TiPdAuIn (F-43m) by DFT (r2SCAN) → ρ_calc 11.26 g/cm^3, formation energy with respect to competing phases 63 meV/atom, energy of cohesion 4.14 eV per atom, electronic DOS g(EF) 0.56 per eV per atom
MgAl2Se4 (P-42m) by r²SCAN+rVV10 → ρ_calc 3.75 g/cm^3, formation energy with respect to competing phases 18 meV/atom, energy of cohesion 4.01 eV per atom
ZrSnGe (Fdd2) by DFT (r2SCAN) → ρ_calc 7.64 g/cm^3, formation energy with respect to competing phases 129 meV/atom, energy of cohesion 4.73 eV per atom, electronic DOS g(EF) 0.32 per eV per atom
Fe3InO6 (Ia-3) by r²SCAN+U → ρ_calc 5.66 g/cm^3, formation energy with respect to competing phases 55 meV/atom
InNbWN4 (P3m1) by DFT (r2SCAN) → ρ_calc 8.53 g/cm^3, formation energy with respect to competing phases 99 meV/atom, energy of cohesion 5.67 eV per atom, electronic DOS g(EF) 0.23 per eV per atom
CuFeCrO3 (P21/m) by r²SCAN+U → ρ_calc 5.56 g/cm^3, formation energy with respect to competing phases 79 meV/atom
VMo (Pm-3m) by DFT (r2SCAN) → ρ_calc 8.54 g/cm^3, formation energy with respect to competing phases -1 meV/atom, energy of cohesion 5.28 eV per atom, electronic DOS g(EF) 0.61 per eV per atom
GeTeSe4 (P1) by r²SCAN+rVV10 → ρ_calc 4.59 g/cm^3, formation energy with respect to competing phases 68 meV/atom, energy of cohesion 2.99 eV per atom